Simulation summary

amorphous In-Ga-O with In:Ga = 2:1, In atom (bonded to 6 O at 2.11 to 2.26 Å), no defects, quench #8 by LAK on r²SCAN geometries (remark: such values missed their lab check, which had only other elements; a learned potential made the glass) => C_Q(¹¹⁵In) 112 MHz
amorphous In-Ga-Zn oxide (In:Ga:Zn = 3:2:1), In atom (neighbours O at 2.16, 2.20, 2.23, 2.27 and 2.29 Å; H at 1.84 Å; nearest metal Ga at 3.13 Å; 1.84 Å from the defect) at interstitial H (charge -1; as H on metal; nearest metals In at 1.8 Å, In at 1.9 Å, Ga at 2.9 Å, Ga at 3.0 Å and Ga at 3.1 Å) by LAK on r²SCAN geometries (remark: such values missed their lab check, which had only other elements; a learned potential made the glass; usually not the lowest form at this charge; includes a lasting rearrangement of the glass) => C_Q(¹¹⁵In) -200 MHz, EFG asymmetry parameter η 0.38
amorphous In-Zn-O with In:Zn = 5:1, In atom (bonded to 5 O; 3.31 Å from the defect) at an O vacancy holding two H (charge 0; as two H on metals; the missing O was bonded to 2 In and 1 Zn; nearest metals Zn at 1.9 Å, In at 2.2 Å, In at 2.4 Å, Zn at 3.2 Å and In at 3.4 Å) by DFT (r2SCAN) (remark: such values missed their lab check, which had only other elements; a learned potential made the glass; the structure isn't a minimum in HSE06; the sign means little, as η is near 1) => C_Q(¹¹⁵In) -195 MHz, EFG asymmetry parameter η 0.91
amorphous In-Zn-O with In:Zn = 2:1, In atom (neighbours O at 2.05, 2.22, 2.22, 2.23 and 2.60 Å; H at 1.88 Å; nearest metal In at 3.18 Å; 1.88 Å from the defect) at an O vacancy holding one H (charge +1; as H on metal; the missing O was bonded to 3 In and 1 Zn; nearest metals In at 2.1 Å, In at 2.2 Å, In at 2.5 Å, Zn at 2.7 Å and In at 3.6 Å) by LAK on r²SCAN geometries (remark: such values missed their lab check, which had only other elements; a learned potential made the glass; includes a lasting rearrangement of the glass) => C_Q(¹¹⁵In) -249 MHz, EFG asymmetry parameter η 0.36